Calculated properties

Q: What does HSE give for C22H32N6O6 [P-1, no. 2]?
A: The calculated band gap is 4.2 eV.

Task: estimate the r2SCAN+rVV10 result for ScInS3 [Cmc21, no. 36].
Answer: elastic constant (C44) 7.6 GPa, elastic constant (C55) 27.2 GPa and elastic constant (C66) 15.3 GPa

Task: estimate the r²SCAN result for Na2ZrMo3O12 [C2/c, no. 15].
Answer: hole mass (at 4° from c) 4.5 m_e, hole mass (along b) 6.6 m_e and hole mass (at 4° from the normal to the bc plane) 10 m_e

Task: estimate the r2SCAN+rVV10 result for RhSbSe4 [C2/m, no. 12].
Answer: bulk over shear modulus 1.58, longitudinal sound speed 3.45 km/s, transverse sound speed 2.02 km/s, mean sound speed 2.24 km/s, Debye temperature 233 K and minimum lattice thermal conductivity 0.51 W/(m K)

Task: estimate the HSE result for CsAcZnO3 [P21/m, no. 11].
Answer: calculated least direct gap 3.79 eV, calculated band gap with spin-orbit coupling 3.35 eV and calculated least direct gap with spin-orbit coupling 3.67 eV

Task: estimate the r²SCAN result for Sr2CaTeO6 [R-3, no. 148].
Answer: field gradient Vzz (Sr) 4.87 ×10²¹ V/m², field gradient's asymmetry (Sr) 0.00, quadrupole coupling size (Sr) 36.0 MHz, highest NQR line (Sr) 5.99 MHz, field gradient Vzz (Ca) 1.23 ×10²¹ V/m² and field gradient's asymmetry (Ca) 0.00

Task: estimate the r2SCAN+rVV10 result for La4ZrP5 [I4, no. 79].
Answer: interband ε2 (0.5 eV) 8.0, interband ε2 (0.75 eV) 2.6, interband ε2 (1 eV) 1.0, interband ε2 (1.25 eV) 2.5, interband ε2 (1.5 eV) 7.4 and interband ε2 (2 eV) 9.8

Q: What does r²SCAN give for NbPd12Sn3 [P4/mmm, no. 123]?
A: The nearest neighbours (Nb–Pd) is 2.75 Å, the nearest neighbours (Pd–Pd) is 2.75 Å and the nearest neighbours (Pd–Sn) is 2.79 Å.

Q: What does r²SCAN give for Rb2SnGe3O9 [P63/m]?
A: The nearest neighbours (Ge–O) is 1.72 Å, the nearest neighbours (Sn–O) is 2.05 Å and the nearest neighbours (Rb–O) is 2.90 Å.

Q: What does r2SCAN+U give for RbMnHP3O10 [C2, no. 5]?
A: The formation energy is -2.3 eV per atom.

Q: What does r²SCAN give for Cu8ZnAl4 [Pmm2]?
A: The reflectance (450 nm) is 64 %, the reflectance (550 nm) is 66 %, the reflectance (633 nm) is 70 % and the reflectance (650 nm) is 69 %.

Task: estimate the r2SCAN shifted to the HSE06 gap result for Cs2LiRh3F12 [R-3m].
Answer: refractive index at long wavelengths 1.71, electronic permittivity 2.91, refractive index at 589 nm 1.75, birefringence at long wavelengths 0.049, birefringence at 589 nm 0.082 and Abbe number 19

Task: estimate the r²SCAN result for Ca3Pd2Au [P4/mmm].
Answer: width of hyperbolic range 0.00 eV and mean interband ε2 from 800 to 2500 nm 35

Q: What does r2SCAN+rVV10 give for Pb2UCl8 [C2/m, no. 12]?
A: The formation energy is -1.7 eV per atom.

Q: What does r2SCAN+rVV10 give for C10H15Cl2CrO [P-1, no. 2]?
A: The other spins edge below the valence band top is 0.34 eV and the other spins edge above the conduction band bottom is 0.61 eV.

Task: estimate the r²SCAN result for NiAs-type cobalt monoselenide [P63/mmc, no. 194].
Answer: states at the Fermi level per eV per atom of its element (Co 3d) 0.61 and states at the Fermi level per eV per atom of its element (Se 4p) 0.35

Task: estimate the r2SCAN+rVV10 result for Rb2LiTiSb2 [Ibam, no. 72].
Answer: field gradient Vzz (Sb) 9.56 ×10²¹ V/m², field gradient's asymmetry (Sb) 0.44, quadrupole coupling size (Sb) 126 MHz and highest NQR line (Sb) 36.4 MHz

Q: What does r²SCAN give for FeRh2Al8 [Immm, no. 71]?
A: The elastic constant (C44) is 109 GPa, the elastic constant (C55) is 102 GPa and the elastic constant (C66) is 70.3 GPa.

Task: estimate the r2SCAN+rVV10 result for Pb2As3O6Cl [Pnma].
Answer: electron mass within layers 1.4 m_e, electron density of states mass 1.8 m_e, effective density of conduction states at 300 K 6.2e+19 per cm³, distance to the next conduction band 0.00 eV, hole mass 2.3 m_e and hole mass within layers 2.8 m_e

Task: estimate the r²SCAN result for LaZnAl3 [I-4m2, no. 119].
Answer: interband ε2 (3 eV) 20 and interband ε2 (5 eV) 7.3

Task: estimate the r2SCAN+rVV10 result for KZrCl14 [P1, no. 1].
Answer: other spins edge below the valence band top 0.02 eV and other spins edge above the conduction band bottom 2.24 eV

Task: estimate the r²SCAN result for LiEuO2 [Pnma, no. 62].
Answer: elastic constant (C11) 159 GPa, elastic constant (C12) 64.2 GPa, elastic constant (C13) 96.7 GPa, elastic constant (C22) 213 GPa, elastic constant (C23) 61.0 GPa and elastic constant (C33) 173 GPa

Q: What does r²SCAN give for Pt2AuZn8 [Immm, no. 71]?
A: The plasma frequency is 6.46 eV, the rms Fermi velocity is 9.77 ×10⁵ m/s, the resistivity times mean free path is 12.1 ×10⁻¹⁶ Ω m², the lowest plasma frequency is 5.17 eV, the highest plasma frequency is 7.30 eV and the resistivity times mean free path along best axis is 10.3 ×10⁻¹⁶ Ω m².

Task: estimate the r²SCAN result for AuCdSb [F-43m].
Answer: states at the Fermi level 0.24 per eV per atom